Calculated properties

Task: estimate the MACE-MPA-0 (machine-learned potential) result for NbHf2TiO8 [No. 65].
Answer: volume 12 Å³ per atom

Task: estimate the HSE06 hybrid DFT result for Hg2Ag4SiGeS6Te2 [No. 6].
Answer: volume 25 Å³ per atom

Task: estimate the PET-OMat-S (machine-learned potential) result for PtRu4Sc5 [No. 123].
Answer: volume 17 Å³ per atom

Q: What does PET-OMat-S (machine-learned potential) give for SnGe6SeS4Te2 [No. 44]?
A: The volume is 25 Å³ per atom.

Task: estimate the r2SCAN meta-GGA result for AlAg2 [No. 8].
Answer: volume 17 Å³ per atom

Q: What does DFT (PBEsol) give for NbTi2Ge2 [No. 127]?
A: The volume is 16 Å³ per atom.

Task: estimate the DFT (PBEsol) result for RuCoNiSi2 [No. 51].
Answer: volume 12 Å³ per atom

Q: What does r2SCAN meta-GGA give for LiNbIrAl [F-43m]?
A: The volume is 14 Å³ per atom.

Task: estimate the DFT (PBEsol) result for Pd3Sn4 [P-1].
Answer: volume 20 Å³ per atom

Q: What does DFT (PBEsol) give for Ga3InN2As2 [No. 156]?
A: The volume is 18 Å³ per atom.

Task: estimate the r2SCAN meta-GGA result for NiWGe [No. 62].
Answer: volume 13 Å³ per atom

Task: estimate the HSE06 hybrid DFT result for BeZnS2 [Cm].
Answer: volume 17 Å³ per atom